| Formula | System | Method | Remark | Result |
|---|---|---|---|---|
| elementary step Si₂H₆_ad → 2 SiH₃_ad on Mo(110) with a Cl precoverage of 8.9 × 10¹⁴ atoms/cm² | 1.12 nm² cell | harmonic transition-state theory on r2SCAN+rVV10//rev-vdW-DF2 | the same calculation in rev-vdW-DF2 missed its lab check on clean surfaces' barriers; the layer rearranges into a higher form than its reference, and a lower one may exist; only an estimate, as no saddle converged | log10 kb (s⁻¹ per site, unit coverages) at 300 °C 4.6; log10 of the probability of reaction per impinging gas molecule at 300 °C, provided the layer does not block it -12.5 |
| the reaction Ti(CH3CH(CH3)O)2* → Ti(CH3CH(CH3)O)* + CH3CH(CH3)O* on Si-terminated C49-TiSi2(021) (axes a < c < b) | - | harmonic transition-state theory on r2SCAN+rVV10//rev-vdW-DF2 | the same calculation in rev-vdW-DF2 missed its lab check on barriers | log10 kb (s⁻¹ per site, unit coverages) at 300 °C 6.5 |